Computed values

* O₃ on a Ge(100)-(2×1) slab whose dimer atoms each carry one H, molecular adsorption, coverage 0.78 nm⁻²: r²SCAN+rVV10 (remark: at best metastable, as a reacted form is lower in r2SCAN+rVV10; a bond of the surface opens) deformation energy of the surface 1.59 eV, deformation energy of the adsorbate 1.84 eV, interaction energy of the deformed adsorbate and surface -5.52 eV, nonlocal dispersion term of the adsorption energy -0.16 eV, zero-point energy change on adsorption 0.03 eV, highest harmonic wavenumber of the adsorbate 904 cm-1
* Co(CO)3(NO) adsorbed on bare Si(100), with buckled dimers (p(2×2)), coverage 0.85 per nm², intact: r²SCAN+rVV10 deformation energy of the surface 1.71 eV, deformation energy of the adsorbate 4.24 eV, interaction energy of the deformed adsorbate and surface -8.48 eV, nonlocal dispersion term of the adsorption energy -0.41 eV
* freestanding MoS₂ monolayer with adsorbed BH₃, molecular adsorption, coverage 0.72 nm⁻²: r²SCAN+rVV10 deformation energy of the surface 0.02 eV, deformation energy of the adsorbate 0.36 eV, interaction energy of the deformed adsorbate and surface -1.18 eV, nonlocal dispersion term of the adsorption energy -0.15 eV, zero-point energy change on adsorption 0.10 eV, highest harmonic wavenumber of the adsorbate 2544 cm-1
* AlMe3 adsorbed on bare monoclinic HfO2(-111), coverage 0.76 per nm², intact: r²SCAN+rVV10 deformation energy of the surface 0.55 eV, deformation energy of the adsorbate 0.96 eV, interaction energy of the deformed adsorbate and surface -3.89 eV, nonlocal dispersion term of the adsorption energy -0.41 eV
* TaCl₅ on beta-Si₃N₄ (0001) having 6.0 NH₂/nm² plus 6.0 NH/nm², molecular adsorption, coverage 0.67 nm⁻²: r²SCAN+rVV10 (remark: a bond of the surface opens) deformation energy of the surface 3.04 eV, deformation energy of the adsorbate 1.58 eV, interaction energy of the deformed adsorbate and surface -6.29 eV, nonlocal dispersion term of the adsorption energy -0.51 eV, zero-point energy change on adsorption 0.01 eV, highest harmonic wavenumber of the adsorbate 360 cm-1
* PCl₃/Ir(111), clean surface, molecular adsorption, coverage 0.98 nm⁻²: r²SCAN+rVV10 (remark: at best metastable, as a reacted form is lower in r2SCAN+rVV10) deformation energy of the surface 0.22 eV, deformation energy of the adsorbate 0.00 eV, interaction energy of the deformed adsorbate and surface -2.53 eV, nonlocal dispersion term of the adsorption energy -0.53 eV, zero-point energy change on adsorption 0.04 eV, highest harmonic wavenumber of the adsorbate 534 cm-1
* SF₄ adsorbate on a hydroxylated monoclinic ZrO₂(-111) surface with a bridging OH coverage of 4.5 per nm², molecular adsorption, coverage 0.75 nm⁻²: r²SCAN+rVV10 (remark: at best metastable, as a reacted form is lower in r2SCAN+rVV10) deformation energy of the surface 0.22 eV, deformation energy of the adsorbate 0.37 eV, interaction energy of the deformed adsorbate and surface -1.56 eV, nonlocal dispersion term of the adsorption energy -0.29 eV, zero-point energy change on adsorption 0.01 eV, highest harmonic wavenumber of the adsorbate 828 cm-1
* SiCl4 adsorbed on bare TiN(100), coverage 0.86 per nm², intact: r²SCAN+rVV10 (remark: at best metastable, as a reacted form is lower in r2SCAN+rVV10) deformation energy of the surface 0.89 eV, deformation energy of the adsorbate 4.00 eV, interaction energy of the deformed adsorbate and surface -7.06 eV, nonlocal dispersion term of the adsorption energy -0.63 eV, zero-point energy change on adsorption 0.02 eV, highest harmonic wavenumber of the adsorbate 806 cm-1